{"formula": "Rb2SnSiTe4", "sg": "P21/c", "xc": "r²SCAN+rVV10", "shear modulus G [GPa]": 7, "Young's modulus E [GPa]": 18}
{"formula": "Y₂Sc₃Se₅", "sg": "R3̄m", "xc": "DFT (r2SCAN)", "shear modulus G [GPa]": 45, "Young's modulus E [GPa]": 115}